DFT results

cubic aluminum (Al) in Fm-3m, cubic, decohesion at a (111) layer of tungsten atoms substituting for aluminum, 3.63 W atoms/nm² (1 per 4 primitive surface cells), charge-neutral supercell, cleaved between atomic layers 2.30 Å apart / r2SCAN+rVV10 on r2SCAN geometries (remark: the same calculation in r2SCAN missed its lab check) / segregation energy per W atom from the bulk to the relaxed fracture surface (negative for an embrittler): 0.61 eV / change in relaxed work of separation ΔW_sep/W_sep,0 relative to the pure crystal: 16.0 %